Within HSEsol, LaCuAlSi2 (space group I-4m2, #119) is found to have a density of states within about 0.2 eV of the Fermi energy of 0.338 states/eV per atom. Within r2SCAN, a (10-11)-oriented surface of Co7Pt6 (space group R-3m, #166) (8.1 Å thin film) is found to have a density of states within about 0.2 eV of the Fermi energy of 0.627 states/eV per atom, a spin polarisation of the electronic states near the Fermi level of -55.01 % and a maximum atom-resolved spin moment of 2.216 μB. Within rVV10, a two-dimensional structure of Zr2Se3Te (space group Cm, #8) (1 layer thick) is found to have a density of states within about 0.2 eV of the Fermi energy of 0.157 states/eV per atom. A (010)-oriented surface of Ti4In (space group Immm, #71) (3.9 Å thin film) was studied in HSE06, where its density of states within about 0.2 eV of the Fermi energy equals 0.469 states/eV per atom. Within r2SCAN+SOC, the (110) surface of Heusler YCu2In (space group Fm-3m) (6.9 Å film) is found to have a density of states within about 0.2 eV of the Fermi energy of 0.549 states/eV per atom. A (110)-oriented surface of ScHfCoZn (space group P4mm, #99) (6.7 Å thin film) was studied in PBEsol, where its density of states within about 0.2 eV of the Fermi energy equals 0.862 states/eV per atom and its maximum atom-resolved spin moment equals 0.000 μB. Within r2SCAN+rVV10, a (100)-oriented surface of BaNi3P2 (space group C2/m, #12) (19.8 Å thin film) is found to have a density of states within about 0.2 eV of the Fermi energy of 0.683 states/eV per atom. Ta5Mo4Co (space group P4/mmm, #123) was studied in vdW-DF3-opt1, where its density of states within about 0.2 eV of the Fermi energy equals 0.707 states/eV per atom. Within OFR2, a (101)-oriented surface of Hf4MoGe3 (space group I4/mcm, #140) (11.7 Å thin film) is found to have a density of states within about 0.2 eV of the Fermi energy of 0.632 states/eV per atom. A (100)-cut slab of Ag8Cu (≈9-Å-thick layer, film plane {731} in the underlying cubic frame, outermost Ag exchanged for Zn) was studied in PBEsol, where its density of states within about 0.2 eV of the Fermi energy equals 0.282 states/eV per atom. Within r2SCAN, a (11-20)-oriented surface of Sc2MnRh3 (space group P-3m1, #164) (8.8 Å thin film) is found to have a density of states within about 0.2 eV of the Fermi energy of 0.542 states/eV per atom, a spin polarisation of the electronic states near the Fermi level of -13.77 % and a maximum atom-resolved spin moment of 4.295 μB. Within r2SCAN+rVV10, a (100)-oriented surface of Hf2Co2In (space group P4/mbm, #127) (3.5 Å thin film) is found to have a density of states within about 0.2 eV of the Fermi energy of 0.805 states/eV per atom.